crystal & symmetry & functional & result \\
\hline
C16H16N2O2S2 & C2/c & r²SCAN+rVV10 & C–H nearest-neighbor distance 1.08 Å; C–O nearest-neighbor distance 1.21 Å; C–N nearest-neighbor distance 1.35 Å; shortest C–C bond length 1.39 Å; C–S nearest-neighbor distance 1.84 Å \\
orthorhombic PtHfMg & Pnma, no. 62 & DFT (r2SCAN) & Hf–Pt nearest-neighbor distance 2.63 Å; Mg–Pt nearest-neighbor distance 2.80 Å \\
tetragonal Ra₂CmMoO₆ & I4/mmm, no. 139 & r²SCAN+U & Mo–O nearest-neighbor distance 1.92 Å; shortest Cm–O bond length 2.31 Å; Ra–O nearest-neighbor distance 3.04 Å \\
Hf4CoPd & P4/mcc & DFT (r2SCAN) & Hf–Co nearest-neighbor distance 2.66 Å; shortest Pd–Pd bond length 2.71 Å \\
tetragonal AgRh₂Ca₄ & I4/mmm, no. 139 & DFT (r2SCAN) & Ca–Ag nearest-neighbor distance 3.02 Å; Ca–Rh nearest-neighbor distance 3.02 Å \\
orthorhombic GaMoSc & Imma, no. 74 & DFT (r2SCAN) & shortest Mo–Mo bond length 2.58 Å; shortest Ga–Ga bond length 2.66 Å; Sc–Ga nearest-neighbor distance 3.04 Å \\
tetragonal Al₂Ir₂FeMnHf₂ & P4̄m2, no. 115 & DFT (r2SCAN) & Fe–Al nearest-neighbor distance 2.68 Å; Hf–Fe nearest-neighbor distance 2.68 Å; Hf–Ir nearest-neighbor distance 2.68 Å; Ir–Al nearest-neighbor distance 2.68 Å; Hf–Mn nearest-neighbor distance 2.75 Å \\
orthorhombic La₂PS & Pmmn, no. 59 & r²SCAN+rVV10 & La–P nearest-neighbor distance 2.93 Å; La–S nearest-neighbor distance 2.98 Å \\